[r²SCAN-D4//PBE0-D3(BJ)] gas-phase reaction BEt3 + NH3 → BEt2(NH2) + C2H6 (remark: not checked against measurements; the barrier from the reactants' complex may be much higher): enthalpy of activation at 298 K (one step, relative to separated reactants) = 78.2 kJ mol⁻¹
[HSE06 on r²SCAN+rVV10 geometries] polar orthorhombic (Pca21) Hf0.5Zr0.5O2, (111) film at +1% biaxial strain, one quasi-random Hf16Zr16O64 cell, uniform polarization reversal through the tetragonal structure (remark: not checked against measurements): transition-state energy for polarization switching, relative to the initial polar state = 56.3 meV per formula unit
[r²SCAN+rVV10 on rev-vdW-DF2 geometries] bare Cu(100), ordered monolayer of the thiol C12H10S (R-SH → RS* + ½ H2, R = biphenyl-4-yl), 5.26 molecules per nm², 2 per cell (remark: not checked against measurements): substrate work function before coating = 4.66 eV
[scalar-relativistic ωB97M-V] an isolated pair of neutral Al and Cd atoms, lowest electronic state found, relative to the separate atoms (remark: not checked against measurements): potential energy of interaction with the atoms 1.8 Å apart = 4.620 eV, potential energy of interaction with the atoms 2 Å apart = 2.030 eV, potential energy of interaction with the atoms 2.2 Å apart = 0.726 eV, potential energy of interaction with the atoms 2.4 Å apart = 0.102 eV, potential energy of interaction with the atoms 2.6 Å apart = -0.165 eV